Calculated properties

formula  space group  system  theory  remark  calculated band gap [eV]  lab value
Sc5N4P  R-3m  +3% biaxial strain in the (11-20) plane  PBE  -  0.00  -
hexagonal GaN  -  +0.5% isotropic strain within the (0001) plane  HSE06@PBE  -  3.17  unstrained GaN (2H, P63mc): band gap 3.44 eV (direct)
LaYSc2O6  P-3m1  -  PBE0  -  5.65  -
ZrSn3S8  No. 166  -  HSE06@PBE  -  1.51  -
CaFe2O4-type CaCo2O4  -  -  HSE03  -  3.34  -
VSnTe4  No. 10  -  LDA  -  0.00  -
Cr2CO  No. 187  -  MS2  doubtful  0.00  -
KYScTaO6  No. 99  -  PBE+D3(BJ)  -  2.11  -